| Formula | Symmetry | System | Method | Remark | Surface energy [J/m2] |
|---|---|---|---|---|---|
| monoclinic Pd2Au3Sn2(100) | C2/m | 9.2 Å film | GGA-PBEsol | - | 1.04 |
| tetragonal ordered InP0.25As0.5Sb0.25(100) | I-42m | 15.4 Å film | LDA | doubtful: it includes the strain energy of another functional's geometry | 0.98 |
| tetragonal Ag2AuVS4(100) | I-42m | 13.8 Å film | GGA-PBEsol | - | 0.22 |
| BaCa4Te5 | C2/m | (100) surface, 13.1 Å film | r²SCAN | - | 0.70 |
| rhombohedral YNiCuZn(11-20) | R3m | 4.1 Å film | rMS-RPBEl | doubtful: it includes the strain energy of another functional's geometry | 1.32 |
| ilmenite-type ZnGeO3 | R-3 | (10-11) surface, 4.1 Å film | HSEsol | doubtful: it includes the strain energy of another functional's geometry | 0.98 |
| cubic ErTl(110) | Pm-3m | 5.3 Å film | SevenNet-0 (machine-learned potential) | - | 0.63 |
| orthorhombic Cs2HgClBr3(100) | Immm | 13.6 Å film | PBEsol+D3(BJ) | doubtful: it includes the strain energy of another functional's geometry | 0.25 |
| hexagonal ZrAgAl(11-20) | P-6m2 | 9.0 Å film | GGA-PBEsol | - | 1.74 |
| hexagonal Zn3S2Te(10-10) | P6_3mc | 6.8 Å film | MACE-MPA-0 (machine-learned potential) | - | 0.43 |
| Sr2CdPAs | Cmc21 | (110) surface, 12.6 Å film | LDA | doubtful: it includes the strain energy of another functional's geometry | 0.98 |
| tetragonal TaRu3Ge2(101) | P4/mmm | 11.4 Å film | r²SCAN | - | 1.92 |
| ScSeS | P21 | (100) surface, 3.7 Å film | r²SCAN | doubtful: differences from other cells or methods may come from unequal k-meshes, smearings or other settings | 0.52 |
| tetragonal Y2ZnAl(110) | P4/mmm | 5.0 Å film | N12 | doubtful: it includes the strain energy of another functional's geometry | 1.33 |
| L12 AgCu3(111) | - | 6.4 Å film | LDA | doubtful: it includes the strain energy of another functional's geometry | 1.57 |
| tetragonal ScPtIn2(100) | I4/mmm | 4.5 Å film | SevenNet-0 (machine-learned potential) | - | 0.81 |
| rhombohedral In4AlN3P2(11-20) | R3m | 7.3 Å film | BEEF-vdW | doubtful: it includes the strain energy of another functional's geometry | 0.36 |
| monoclinic AgInSn3(100) | C2/m | 9.2 Å film | r2SCAN+SOC | doubtful: it includes the strain energy of another functional's geometry | 0.37 |
| rhombohedral La4ZnAl2(10-11) | R-3m | 8.9 Å film | mBEEF | doubtful: it includes the strain energy of another functional's geometry | 0.85 |
| rhombohedral ordered In0.6Ga0.4As0.4Sb0.6(11-20) | R3m | 8.8 Å film | GGA-PBEsol | - | 0.47 |
| tetragonal ScPdAg(100) | I4mm | 8.5 Å film | PET-OMat-S (machine-learned potential) | - | 1.40 |
| orthorhombic TaV2Ge6(001) | C222 | 13.2 Å film | HSE | doubtful: it includes the strain energy of another functional's geometry | 1.25 |
| tetragonal Ir8Al(001) | I4/mmm | 3.8 Å film | PET-OMat-S (machine-learned potential) | - | 2.62 |
| orthorhombic Ti5Ge(100) | Cmmm | 7.8 Å film | r²SCAN | - | 1.81 |